DFT results

SnSi5 (C222, orthorhombic) by mBEEF → hole mass (harmonic mean over directions) 0.210 m_e
MgLaLuO4 (Aem2, orthorhombic) by AM05 (remark: doubtful) → hole mass (harmonic mean over directions) 1.820 m_e
ZnO (P3m1, trigonal), -2.4% strain applied along the [11-20] axis by GGA-PBEsol → hole mass (harmonic mean over directions) 0.365 m_e, median energy of the optical transitions 5.730 eV, energy relative to the unstrained cell 2.589 meV/atom, uniaxial stress, positive in tension -2.786 GPa [experiment: unstrained ZnO (wurtzite, P63mc): hole mass = 0.6 m_e (298 K)]
LaLuO3 (Pnma, orthorhombic) by r2SCAN meta-GGA → hole mass (harmonic mean over directions) 1.163 m_e
PF3 (Ama2, orthorhombic) by r2SCAN+D3(BJ) (remark: doubtful) → hole mass (harmonic mean over directions) 5.624 m_e
C4H4TlI3N2 (P-1, triclinic), +1.5% strain along the [010] axis, no transverse cell relaxation by rVV10 (remark: doubtful) → hole mass (harmonic mean over directions) 2.829 m_e
CdBi2S4 (C2/m, monoclinic) by r2SCAN meta-GGA → hole mass (harmonic mean over directions) 0.812 m_e
WO3 (P-421m), +1% biaxial strain in the (110) plane by GGA-PBEsol (remark: doubtful) → hole mass (harmonic mean over directions) 1.670 m_e
YLuTa2N4O2 (Fmm2, orthorhombic) by mBEEF → hole mass (harmonic mean over directions) 0.348 m_e, median energy of the optical transitions 4.908 eV
antifluorite Mg2C, -0.75% isotropic strain within the (001) plane by PBEsol+D3(BJ) → hole mass (harmonic mean over directions) 0.686 m_e, energy relative to the unstrained cell 1.486 meV/atom, mean in-plane stress, positive in tension -2.356 GPa
C20H17N3O3 (P1, triclinic), P = 2 GPa by MGGAC (remark: doubtful) → hole mass (harmonic mean over directions) 6.528 m_e
BaSr2Sc2O6 (I4/mmm, tetragonal) by SCAN+rVV10 → hole mass (harmonic mean over directions) 1.356 m_e
C3H5N9 (P-1), -1% biaxial strain in the (001) plane by rVV10 (remark: doubtful) → hole mass (harmonic mean over directions) 5.392 m_e
Lu2ScAlO6 (C2/m, monoclinic), +3% strain applied along the [010] axis by rev-vdW-DF2 → hole mass (harmonic mean over directions) 1.348 m_e
Ba5BiSbO2 (Cm, monoclinic) by GGA-PBEsol → hole mass (harmonic mean over directions) 1.096 m_e
AlB4N5 (I-4m2, tetragonal), -1% isotropic strain within the (100) plane by GFN1-xTB (tight binding) (remark: doubtful) → hole mass (harmonic mean over directions) 2.036 m_e
GeSi13 (Cm, monoclinic), -0.8% strain applied along the [010] axis by GGA-PBEsol → hole mass (harmonic mean over directions) 0.213 m_e, energy relative to the unstrained cell 0.645 meV/atom, uniaxial stress, positive in tension -1.265 GPa
H4SnNCl3 (R3, rhombohedral), in the unit cell of H4SnNBr3 by PBEsol+D3(BJ) → hole mass (harmonic mean over directions) 0.419 m_e
Mo3Se2S2Te2 (Cm) by r2SCAN+SOC → hole mass (harmonic mean over directions) 0.986 m_e
CO2-III (Cmce, orthorhombic) by rev-vdW-DF2 → hole mass (harmonic mean over directions) 2.841 m_e
Cs2KInCl4 (Cm) by EV93 → hole mass (harmonic mean over directions) 0.794 m_e
Sb2SSe2 (R3m, rhombohedral) by rVV10 (remark: doubtful: the gap is so narrow that the bands may be inverted) → hole mass (harmonic mean over directions) 0.864 m_e
Cs2SCl2Br4 (I4/mmm, tetragonal) by GGA-PBEsol (remark: doubtful) → hole mass (harmonic mean over directions) 0.955 m_e
CsHgScCl6 (P312, trigonal) by SCAN (remark: doubtful) → hole mass (harmonic mean over directions) 5.244 m_e